Crystal, Symmetry, Case, Functional, Calculated Eg [eV], experiment
monoclinic Sc₂Ba₂O₅, No. 12, -, DD-RSH-CAM, 6.71, -
Hf2RhAu3, P4mm, -, TM, 0.00, -
rhombohedral Zr₂CO, No. 166, under 4 GPa, HSE06 hybrid DFT, 0.00, -
tetragonal Fe₂Sr₂OS₂Cl₂, No. 139, uniaxial strain ε = +1% along [001], r2SCAN meta-GGA, 0.00, -
tetragonal AlMgBa, No. 139, -, HSE06 hybrid DFT, 0.00, -
YScO3, P63/mmc, -, GGA-PBEsol, 3.23, "YScO3 (phase not stated): band gap 5.8 eV (film, co-sputtered on Ge)"
Hf4AgN2S, P-6m2, -, HISS, 0.00, -
tetragonal HfSrN₂, No. 129, -, ωB97X, 7.30, -